| crystal | case | functional | remark | result |
|---|---|---|---|---|
| hydroxylated monoclinic HfO2(-111) surface (2.3 terminal OH/nm², 2.3 bridging OH/nm²) | surface O atom (bonded to 3 Hf, and to Si of the adsorbate; 1.0 Å below the adsorbate-free surface's top heavy atom) beside reacted SiBr4 (split into Br3Si (on Hf and O) and Br (on Hf)), adsorbate coverage of 0.76 per nm² | HSE06 ΔSCF on r2SCAN+rVV10 geometries | its lab check passed, but had no case like this; other products may be lower | binding energy Eb of the oxygen 1s level with respect to the vacuum level of the surface without adsorbates (calibrated to one measured line) 536.14 eV; binding energy offset of the oxygen 1s photoemission peak from the substrate's own peak 0.94 eV |
| α-cristobalite SiO2(101) with 4.9 single silanols per nm² | O atom (in C2H6ClO3Si; bonded to O and C; accepting an H bond from O) of the adsorbed product of the step O-SiMe2Cl* + O3 → O-SiMeCl(OOOMe)* (earlier: SiMe2Cl2 binds at O-H and loses Cl as HCl), coverage 0.61 per nm² | r2SCAN ΔSCF on r2SCAN+rVV10 geometries | its lab check passed, but had no case like this; the product may have lower forms; less sure, as electrons probably drifted into a level that the hole pulls down | binding energy Eb of the oxygen 1s level with respect to the vacuum level of the surface without adsorbates (calibrated to one measured line) 540.01 eV; binding energy offset of the oxygen 1s photoemission peak from the substrate's own peak 2.03 eV; relaxation contribution to the O 1s chemical shift with respect to the substrate peak -0.31 eV |
| clean α-Al2O3(0001) slab | surface O atom (bonded to 3 Al, and to Ti of the adsorbate; 0.1 Å below the adsorbate-free surface's top heavy atom; one of 3 alike) beside intact adsorbed TiF4, adsorbate coverage of 0.73 per nm² | PBEsol ΔSCF on r2SCAN+rVV10 geometries | its lab check passed, but had no case like this; partly dissociated, with a bond stretched by over 18% | binding energy Eb of the oxygen 1s level with respect to the vacuum level of the surface without adsorbates (calibrated to one measured line) 536.49 eV; binding energy offset of the oxygen 1s photoemission peak from the substrate's own peak 1.03 eV |